Calculated properties

crystal  symmetry  case  theory  ionisation energy [eV]
Sr4AlNbO8  P2_1/c  (001) surface plane, outermost layer AlO, subsurface O, from the bulk band edges  r²SCAN  4.91
thenardite (Na2SO4)  Fddd  (001) surface, ending in 2 O over Na2S, from the bulk band edges  r²SCAN  7.40